Computed values

r2SCAN predicts that Pb2ZrO6 [P42/mnm] has a D_calc of 8.10 g cm⁻³, an energy relative to competing phases of 46 meV atom⁻¹ and an E_coh per atom of 4.96 eV/atom.